DFT results

With r²SCAN, we obtain for Li2Y2Ge2Mo9O24 (#160) an atomic volume of 12 Å3/atom. Calculations on Cu2Se3 (#2) with r2SCAN+rVV10 yield an atomic volume of 22 Å3/atom.